Calculated properties

When HgCu2GeTe3S [#8] is calculated with r²SCAN+rVV10, the density is 6.55 g/cm³, the energy above competing phases is 36 meV/atom and the cohesive energy is 3.12 eV/atom.
We ran r2SCAN on Ag4Y5La [#123] and found that its bulk modulus is 55 GPa.
When the (102) surface of ThIr2Si2 [P4/nmm] is calculated with r2SCAN, the surface energy is 1.94 J/m².
We ran r2SCAN on the (100) surface of spinel Co3Se4 [Fd-3m] (slab: large) and found that its adsorption energy of F by r2SCAN is -0.261 eV.
We ran r2SCAN on Os3Ni4 [#139] and found that its density is 15.75 g/cm³, its energy above competing phases is 171 meV/atom, its cohesive energy is 5.97 eV/atom and its states at Fermi level is 0.91 per eV per atom.
We ran band alignment (HSE06, as a correction to r²SCAN) on the SnHfO4(111) surface [#13] (against: InP) (remark: about 0.3 eV less on a face of like energy) and found that its barrier for holes from InP by HSE06 is 3.02 eV.
We ran r2SCAN on FeMn7 [#225] and found that its largest atomic moment is 3.84 μB, its magnetisation is 1.19 T, its size of the spin polarisation at Fermi level is 84 % and its lead of parallel spins over the best other order is -178 meV per magnetic atom.
When V2Mg4O9 [#165] is calculated with r2SCAN, the computed band gap is 2.33 eV.